Simulation summary

reaction RuCl2(CO)3(g) + 3/2 O2(g) → Ru(s) + 3 CO2(g) + Cl2(g) / ωB97M(2) with measured sublimation enthalpies (remark: the same calculation in ωB97M-V missed its lab check) / reaction enthalpy at 298 K: -5.43 eV
reaction Pt(CH3)2(CO)2(g) + 1/2 Si2H6(g) → PtSi(s) + 2 CO(g) + 3/2 H2(g) + 2 CH3(g) / ωB97M-V with measured sublimation enthalpies and rev-vdW-DF2's formation energy of the solid (remark: this method missed its lab check) / reaction enthalpy at 298 K: 1.26 eV
the reaction MoO2Br2(g) + 3 SiH4(g) → Mo(s) + SiBr2(g) + 2 SiO(g) + 6 H2(g) / ωB97M-V with measured sublimation enthalpies (remark: this method missed its lab check) / reaction enthalpy at 298 K: 1.33 eV
the reaction Rh(hfac)(CO)2(g) + 4 H2(g) → Rh(s) + 3/2 CF3CHO(g) + 5/2 CO(g) + 3/2 CH4(g) + 3/2 HF(g), hfac: hexafluoroacetylacetonate / CCSD(T) with measured sublimation enthalpies / reaction enthalpy at 298 K: -1.01 eV
reaction 2 Ru(EtCp)2(g) + 3 SiH4(g) → Ru2Si3(s) + 8/3 cyclo[C(CHCH3)CHCHCHCH](g) + 8/3 C2H4(g) + 4 CH4(g) / ωB97M(2) with measured sublimation enthalpies and rev-vdW-DF2's formation energy of the solid (remark: the same calculation in ωB97M-V missed its lab check) / reaction enthalpy at 298 K: -1.44 eV
reaction Ir(EtCp)(CO)2(g) → Ir(s) + 19/20 cyclo[C(CHCH3)CHCHCHCH](g) + 2 CO(g) + 7/20 CH4(g) / ωB97M(2) with measured sublimation enthalpies (remark: the same calculation in ωB97M-V missed its lab check) / reaction enthalpy at 298 K: 2.37 eV
reaction 13 AlH(CH3)2(g) + TiF4(g) → Al3Ti(s) + 6 Al(CH3)3(g) + 4 Al(CH3)2F(g) + 13/2 H2(g) / ωB97M(2) with measured sublimation enthalpies and rev-vdW-DF2's formation energy of the solid (remark: the same calculation in ωB97M-V missed its lab check) / reaction enthalpy at 298 K: -7.65 eV
reaction 3 Rh(Me-amd)(CO)2(g) + 4 SiH3N(CH3)2(g) → Rh3Si4(s) + 3 CH3NCCH2(g) + 4 CH3NCH2(g) + 3 HCN(g) + 6 CO(g) + 25/2 H2(g), Me-amd: N,N'-dimethylacetamidinate / ωB97M(2) with measured sublimation enthalpies and rev-vdW-DF2's formation energy of the solid (remark: the same calculation in ωB97M-V missed its lab check) / reaction enthalpy at 298 K: 10.90 eV
reaction Cu(hfac)(vtms)(g) + 3/2 [AlCl3]2(g) + 7/2 H2(g) → CuAl2(s) + Al(hfac)Cl2(g) + vtms(g) + 7 HCl(g), hfac: hexafluoroacetylacetonate, vtms: vinyltrimethylsilane, SiC5H12 / ωB97M(2) with measured sublimation enthalpies and rev-vdW-DF2's formation energy of the solid (remark: the same calculation in ωB97M-V missed its lab check) / reaction enthalpy at 298 K: 7.01 eV
reaction Co(iPr-dad)2(g) + 2 SiH4(g) → CoSi2(s) + 8/3 CH3CCH(g) + 2 CH3CN(g) + C2H4(g) + 2 HCN(g) + 26/3 H2(g), iPr-dad: 1,4-diisopropyl-1,4-diazabutadiene / ωB97M-V with measured sublimation enthalpies and rev-vdW-DF2's formation energy of the solid (remark: this method missed its lab check) / reaction enthalpy at 298 K: 8.68 eV
the reaction Mo(C6H6)2(g) + 2 SiH3CH3(g) → MoSi2(s) + 2 C6H6(g) + C2H2(g) + 5 H2(g) / CCSD(T) with measured sublimation enthalpies and rev-vdW-DF2's formation energy of the solid / reaction enthalpy at 298 K: -0.06 eV
reaction Ni(CH2CHCH2)2(g) + Si2H6(g) → NiSi2(s) + CH3CHCH2(g) + CH2CCH2(g) + 3 H2(g) / ωB97M-V with measured sublimation enthalpies and rev-vdW-DF2's formation energy of the solid (remark: this method missed its lab check) / reaction enthalpy at 298 K: -2.07 eV
reaction Ni(tmeda)Cl2(g) + [Al(CH3)3]2(g) → Ni(s) + 2 Al(CH3)2Cl(g) + tmeda(g) + C2H2(g) + 2 H2(g), tmeda: tetramethylethylenediamine / ωB97M(2) with measured sublimation enthalpies (remark: the same calculation in ωB97M-V missed its lab check) / reaction enthalpy at 298 K: 2.78 eV